Calculated properties

Within TASK, a regular O atom (as a self-trapping site) near the interface of amorphous HfO2 on amorphous In3GaZn2O8 (at a depth of 5.3 Å in amorphous HfO2 from interface 2, 2-fold coordinated by Hf) (remark: one site in one model; one charge is only metastable; the glass itself may hold the carrier; the carrier is trapped on other atoms nearby; the same calculation in HSE06 missed its lab check) is found to have a transition level above valence band of amorphous In3GaZn2O8 (+1/0) of -0.20 eV. Within TASK, V_O + 2 H near the a-Al2O3/a-In3GaZn2O8 interface (within non-crystalline Al2O3, 5.2 Å from interface no. 1) (remark: one site in one model; one charge is only metastable; the same calculation in HSE06 missed its lab check) is found to have a transition level above valence band of amorphous In3GaZn2O8 (+2/+1) of 4.49 eV and a transition level above valence band of amorphous In3GaZn2O8 (+2/0) of 2.50 eV.